Calculated properties

In2Al2PSb3 (Cm), (010) surface, 10.9 Å film
functional: BEEF-vdW
electron affinity: 4.24 eV

Hf$_{2}$SnSSe$_{5}$ (Cm), isolated sheet, 1L
functional: r²SCAN+D3(BJ)
electron affinity: 5.62 eV

SrCa$_{2}$Te$_{3}$ (P$\bar{3}$m1), (11$\bar{2}$0) slab, t$_{film}$ = 13.6 Å
functional: LDA
electron affinity: 2.62 eV

WMoS4 (Cmm2), sheet, 3 layers
functional: HSE06+D3(BJ)
electron affinity: 4.07 eV

MgTe (Pmmn), (010) slab, t$_{film}$ = 14.0 Å
functional: LAK
electron affinity: 2.90 eV

Ag2PdSnF8 (P-1), (110) surface, 7.5 Å film
functional: r2SCAN
electron affinity: 5.51 eV

RbMgCrBr$_{6}$ (P312), (11$\bar{2}$0) slab, t$_{film}$ = 6.6 Å
functional: PBEsol
electron affinity: 5.56 eV

TlInF$_{3}$ (C2/m), (110) slab, t$_{film}$ = 16.7 Å
functional: vdW-DF-cx
electron affinity: 3.47 eV

LaYBC$_{2}$ (I4mm), (100) slab, t$_{film}$ = 7.5 Å
functional: r2SCAN
electron affinity: 3.64 eV

Ni$_{4}$ZnO$_{5}$, slab cut parallel to the (001) plane, film thickness ~7 Å, {110}-oriented with respect to the parent cubic axes, Fe in place of the outermost Ni
functional: HSE06
remark: doubtful
electron affinity: 3.36 eV

Cr$_{2}$InCl$_{6}$ (P$\bar{3}$1m), (11$\bar{2}$0) slab, t$_{film}$ = 9.3 Å
functional: r2SCAN
electron affinity: 5.65 eV

SnTiO$_{3}$ (P2$_{1}$/m), (010) slab, t$_{film}$ = 7.5 Å
functional: PBEsol
electron affinity: 3.34 eV

Li$_{2}$BaGeO$_{4}$ (I$\bar{4}$2m), (100) slab, t$_{film}$ = 8.1 Å
functional: BEEF-vdW
electron affinity: 3.41 eV

SrScCuTe$_{3}$ (P2$_{1}$/m), (010) slab, t$_{film}$ = 10.5 Å
functional: r²SCAN+rVV10
electron affinity: 3.96 eV

NaRuBi$_{2}$O$_{6}$ (P2$_{1}$/c), (001) slab, t$_{film}$ = 4.0 Å
functional: r2SCAN
remark: not the ground state
electron affinity: 3.78 eV

In$_{3}$Al$_{2}$N$_{2}$P$_{3}$ (R3m), (11$\bar{2}$0) slab, t$_{film}$ = 3.8 Å
functional: optB88-vdW
electron affinity: 3.77 eV

Ca2Ta2O7 (C2/m), (110) surface, 16.3 Å film
functional: MS2
electron affinity: 2.28 eV

B$_{3}$P$_{2}$As (P3m1), (11$\bar{2}$0) slab, t$_{film}$ = 9.8 Å
functional: PBEsol
electron affinity: 5.05 eV

TiSnS$_{3}$Se (Pm), isolated sheet, number of layers: 2
functional: HISS
remark: doubtful: the step to a band edge, which was taken from another method's bands, may not hold here
electron affinity: 5.47 eV

Ca$_{2}$Zn$_{2}$SiGe (P$\bar{6}$m2), (11$\bar{2}$0) slab, t$_{film}$ = 4.2 Å
functional: r2SCAN
electron affinity: 3.09 eV

HgSe, sheet
functional: HSE03
electron affinity: 3.86 eV

GaAl$_{4}$P$_{2}$As$_{3}$ (I$\bar{4}$m2), (100) slab, t$_{film}$ = 5.9 Å
functional: PBEsol
electron affinity: 5.18 eV

CsAgTeS$_{3}$ (P2$_{1}$/c), (001) slab, t$_{film}$ = 12.2 Å
functional: HSE06
electron affinity: 4.26 eV

KCuTe (P$\bar{6}$m2), (11$\bar{2}$0) slab, t$_{film}$ = 11.0 Å
functional: PBEsol
electron affinity: 2.66 eV

Ag$_{2}$CdP$_{2}$S$_{6}$ (C2/c), isolated sheet, number of layers: 2
functional: LDA
electron affinity: 4.56 eV

SrAg$_{2}$S$_{2}$ (P$\bar{3}$m1), (0001) slab, t$_{film}$ = 20.7 Å
functional: LAK
electron affinity: 3.32 eV

Cd$_{5}$Se$_{3}$Te$_{2}$ (I$\bar{4}$m2), (100) slab, t$_{film}$ = 8.8 Å
functional: rMS-RPBEl
electron affinity: 3.89 eV

K$_{4}$AgCl$_{5}$ (I4), (100) slab, t$_{film}$ = 14.3 Å
functional: PBEsol+D3
electron affinity: 1.81 eV

Bi3AsSe3 (P21/m), (010) surface, 4.2 Å film
functional: PBEsol
electron affinity: 4.33 eV

In5Ga3Te4Se4 (Cm), sheet, 1 layer
functional: r²SCAN+D3(BJ)
remark: doubtful
electron affinity: 4.17 eV

Mg$_{5}$SSe$_{4}$ (Immm), (010) slab, t$_{film}$ = 10.8 Å
functional: PBEsol
electron affinity: 3.25 eV

KMnO4 (Pnma), (001) surface, 11.1 Å film
functional: HISS
electron affinity: 5.36 eV